When the band of the Ge-H stretch of GeH2 bonded to two Si (the lower in wavenumber of 2 such; one mode per cell) at the reacting site before the step Cl* + H* → HCl(g) (with both atoms from the first of two neighbouring top atoms that aren't dimerised (SiH-Cl and GeH-H); each site atom also has an outer H) on otherwise hydrogen-saturated 2×1 silicon (001) surface (cell covering 2.4 square nanometres) is calculated with PBEsol, the mean bond length ⟨r⟩ of the stretching bonds is 1.548 angstrom.

We ran r²SCAN+rVV10 on the band of the antisymmetric Hf-Cl stretch of Cl bonded to Hf (one mode per cell) at the reacting site before the step O-HfCl3* + NH3 → O-HfCl2(NH2)* + HCl (earlier: HfCl4 binds at O-H and loses Cl as HCl) on SiO2(101) (α-cristobalite, 4.9 single silanols/nm²) (cell covering 1.6 square nanometres) and found that its mean bond length ⟨r⟩ of the stretching bonds is 2.367 angstrom and its longitudinal Cartesian force constant between the bonded atoms is 12.0 eV/Å².

When the band of the symmetric N-H stretch of hydrogen-bonded NH2 bonded to Si (one mode per cell) at the reacting site after the step N-H* + Hf(MeCp)2Me(OMe) → N-Hf(MeCp)2(OMe)* + CH4 on (0001) face of beta-Si3N4 carrying 6.0 NH2 sites and 6.0 NH sites per nm² (cell covering 1.5 square nanometres) is calculated with r²SCAN+rVV10 (remark: the product may have lower forms), the mean bond length ⟨r⟩ of the stretching bonds is 1.011 angstrom, the longitudinal Cartesian force constant between the bonded atoms is 41.6 eV/Å² and the hydrogen-to-nitrogen distance in the hydrogen bond is 2.11 angstrom.